Tantalum replacing gallium (Ta_Ga) in gallium monoarsenide (charge +1, spin 1/2, about D2d symmetry, nucleus: Ta with 4 As at 2.50 Å, part of the defect and with the most spin) was studied in PBEsol on HSE06 geometries (remark: transition-metal guests' couplings missed their lab check; the orbital term is left out, and may be large; the isotropic part lacks core polarization), where its ¹⁸¹Ta anisotropic hyperfine parameter b (A∥ = a + 2b) equals -47.4 MHz.
Within r²SCAN+rVV10, a free-standing HfO2 slab (parent phase: tetragonal P42/nmc, orientation: (101), cation layers: 6) (indexed on a 3.6 × 3.6 × 5.2 Å cell, with 2 H2O taken up on each face, doped with 2 Gd for Hf and 1 O vacancy per 45 Å² cell, dopants in the second cation layer at the face with the lower vacuum level before doping) (remark: not checked against measurements) is found to have an E_sol (from bixbyite Gd2O3, releasing m-HfO2) of -0.439 eV per Gd.